Simulation summary

[PBEsol] Si(001)-(2×1) surface terminated with hydrogen except at the reaction site, band of the scissor of SbH2 bonded to Ge (one mode per cell) at the reacting site after the step SbH3(g) → SbH2* + H* (at the two atoms of one dimer (bare Ge and bare Ge)), cell area 2.4 nm² (remark: not checked against measurements; the product may have lower forms): IR intensity per cell from the dynamic dipole normal to the surface = 0.0 km/mol